Simulation summary

In<sub>2</sub>GeS [Pmn2<sub>1</sub>], P = 3 GPa by r²SCAN → volume 26.4 Å³/atom
C<sub>10</sub>H<sub>4</sub>Br<sub>2</sub>N<sub>4</sub>S<sub>4</sub> [P2<sub>1</sub>/c], P = 2 GPa by rVV10 → lowest optical phonon at the zone centre (negative if imaginary) 37.18 cm⁻¹
Ca<sub>3</sub>WO<sub>6</sub> [Fm-3m], P = 3 GPa by GGA-PBEsol (remark: doubtful) → mean electron mass 0.82 m_e
SrFeAl2 [Cmcm] by GGA-PBEsol (remark: not the ground state) → density of states within about 0.2 eV of the Fermi level 1.063 states/eV per atom, spin polarisation near the Fermi level -42.23 %, shear modulus (Hill average) 30.82 GPa, Young's modulus (Hill average) 77.05 GPa, largest spin moment on one atom 1.361 μB, Poisson's ratio (Hill average) 0.250